Calculations on the initial uptake of tricarbonyl(trimethylenemethane)ruthenium after the inhibitor N,N-dimethylaniline (100 Pa; a full layer wherever it stays) on pristine Ru(0001) against a methylated amorphous SiO<sub>2</sub> model of SiOCH bearing 2.8 Si-CH<sub>3</sub> and 1.4 OH groups per nm² (precursor at 10 Pa) with transition-state theory on rev-vdW-DF2//r²SCAN+rVV10 (no better than guessing on published processes) (remark: this method missed its lab check on sticking probabilities; first steps on ideal surfaces, not a film's selectivity; one patch of a glass that a learned potential made; the limits are for a further step that takes 1 s or no time; the slab may have a lower form; this approach missed its lab check on selectivity; uptake on Ru(0001) is rough; uptake on SiOCH may be too low) yield a lower limit of log10 of the uptake-rate ratio Ru(0001)/SiOCH at 250 °C of -4.8, a lower limit of log10 of the uptake-rate ratio Ru(0001)/SiOCH at 350 °C of -4.1, an upper estimate of log10 of the uptake rate on Ru(0001) relative to SiOCH at 250 °C of -2.4 and an upper estimate of log10 of the uptake rate on Ru(0001) relative to SiOCH at 350 °C of 0.1.